Calculated properties

Formula & Case & Theory & Remark & Logarithmic equilibrium constant log K at 25 °C & Standard Gibbs free energy of reaction at 25 °C [kJ/mol] \\
\hline
the aqueous equilibrium [MoO2(C2O4)(H2O)2] + C2H2O4 ⇌ [MoO2(C2HO4)2(H2O)] + H2O & ligand, in any protonation state: oxalate & ωB97M-V/SMD//B3LYP-D4 with 12 explicit outer waters & not checked against measurements, and ωB97M-V/SMD's mean absolute error on binding constants is 2.5 log units & -3.7 & 20.9 \\